First-principles data

| crystal | case | functional | remark | shift of the top interface's electron barrier from the stoichiometric interface's [eV] |
|---|---|---|---|---|
| shorted metal-ferroelectric-metal structure of Pca2_1 Hf0.5Zr0.5O2(001) with W(110) as top and bottom electrodes | 8 cation layers thick, ordered alloy, bcc W strained to match the film, abrupt interfaces, single domain, polarization relative to cubic fluorite, 1/2 extra N per outermost cation at the top interface, P pointing toward that interface | LDA on r2SCAN+rVV10 geometries | not checked against measurements | -0.03 |
| shorted metal-ferroelectric-metal structure of Pca2_1 Hf0.5Zr0.5O2(111) with Ru(0001) as top and bottom electrodes | 6 cation planes thick, ordered alloy, hcp Ru strained to fit the film, abrupt single-domain model, polarization counted from cubic fluorite, with 1 O added for each outermost cation at its top interface, polarized away from the top interface | RPBE on r2SCAN+rVV10 geometries | not checked against measurements | 0.72 |
| shorted metal-ferroelectric-metal structure of Pca2_1 Hf0.5Zr0.5O2(001) with Mo(110) as top and bottom electrodes | 8 cation planes thick, ordered alloy, bcc Mo strained to fit the film, single domain, polarization counted from cubic fluorite, with Si in place of all the outermost cations at its top interface, polarized toward the top interface | r2SCAN+rVV10 | not checked against measurements; an interface reacted | -0.55 |